First-principles data

At the r2SCAN+rVV10 level, the band of the O-H stretch of hydrogen-bonded OH bonded to Si (one mode per cell) at the reacting site after the step O-H* + HfCl4 → O-HfCl3* + HCl on OH-terminated α-cristobalite SiO<sub>2</sub>(101) with 4.9 single Si-OH groups per nm² (1.6 nm² per periodic cell) (remark: not checked against measurements; the product may have lower forms) shows an infrared intensity per cell for polarization perpendicular to the surface of 110 km/mol.
According to PBEsol (partly with r2SCAN force constants) + T-matrix and Boltzmann transport, erbium on the hafnium site in monoclinic hafnia (BTE-RTA, T = 300 K, q = -1, n<sub>def</sub> = 1e20 cm⁻³, carrier-phonon scattering not included) (remark: the same calculation in r2SCAN missed its lab check on dopants that give free carriers; the defect's scattering is probably a little low; the host's anharmonic force constants fit less well than usual) has a frequency below which phonons carry 50% of the heat of 2.3 THz and a cutoff phonon mean free path for 50% accumulation of κ<sub>lat</sub> of 42 nm.